Simulation summary

Calculations on Si_i at the 90° C-core Shockley partial in cubic SiC (silicon carbide) (F-43m) (Burgers vector 1/6⟨112⟩, line along ⟨110⟩, glide plane (111), core structure: glide set, with the double-period reconstruction, one defect per 12.3 Å of line) with HSE06 on r2SCAN geometries (remark: the same calculation in r2SCAN missed its lab check in Si; an electronic state is unsure) yield a binding energy to the dislocation (positive if they attract, Fermi level 0.55 eV above the valence band) of 4.25 eV and a binding energy to the dislocation (positive if they attract, Fermi level 2.23 eV above the valence band) of 6.56 eV.